Computed values

formula & case & functional & remark & result \\
\hline
a-InGaZnO (In:Ga:Zn = 1:3:2) & O atom (bonded to 2 Ga and 2 Zn; 2.59 Å from the defect) at interstitial H (charge +1; as a hydroxyl; nearest metals Ga at 2.3 Å, Zn at 2.4 Å, Zn at 2.5 Å, Zn at 2.7 Å and Ga at 2.9 Å) & HSE06 on r²SCAN geometries & such values missed their lab check; a learned potential made the glass; includes a lasting rearrangement of the glass & quadrupole coupling C_Q of ¹⁷O 1.81 MHz \\
amorphous In2O3 & O atom (bonded to 4 In at 2.12 to 2.42 Å), defect-free, quenched sample 6 & HSE06 on r²SCAN geometries & such values missed their lab check; a learned potential made the glass & quadrupole coupling C_Q of ¹⁷O 1.74 MHz \\
a-InGaZnO (In:Ga:Zn = 3:1:1) & O atom (bonded to 3 In and 1 Ga; 3.06 Å from the defect) at an O vacancy (charge 0; the missing O was bonded to 3 In; nearest metals In at 1.7 Å, In at 1.9 Å, In at 2.0 Å, In at 3.6 Å and Zn at 3.7 Å) & HSE06 on r²SCAN geometries & such values missed their lab check; a learned potential made the glass & quadrupole coupling C_Q of ¹⁷O -2.11 MHz \\
amorphous InGaO_x (In/Ga = 1/2) & O atom (bonded to 1 In and 3 Ga; 2.89 Å from the defect) at an O vacancy (charge 0; the missing O was bonded to 3 Ga; nearest metals Ga at 1.5 Å, Ga at 1.5 Å, Ga at 2.4 Å, Ga at 3.0 Å and Ga at 3.0 Å) & r²SCAN & such values missed their lab check; a learned potential made the glass & quadrupole coupling C_Q of ¹⁷O 3.77 MHz; field-gradient asymmetry η 0.74 \\